r2SCAN gives a Zn atom (bonded to 4 O and 1 H; to 5 O without the defect; 1.68 Å from the defect) at interstitial H (charge -1; as H on metal; nearest metals Zn at 1.6 Å, Zn at 1.7 Å, In at 3.2 Å, In at 3.2 Å and Ga at 3.3 Å) in amorphous InGaZnO4 (remark: not checked against measurements; a learned potential made the glass; usually not the lowest form at this charge; without the cell's charged background, about 0.2 eV higher per unit of positive charge; with the core hole its sign may differ) an initial-state Zn 1s core-level binding energy shift relative to the Zn average in the defect-free film of 0.25 eV and an initial-state Zn 1s core-level binding energy shift relative to the same atom in the defect-free structure of 0.49 eV.